{"compound": "STF-framework SiO2 at a temperature of 380 K and a pressure of 1 bar", "system": "5% Cl2, bal. N2, swing to P_low = 0.02 bar", "method": "VASP (rev-vdW-DF2)", "deliverable capacity [mmol/g]": 0.152}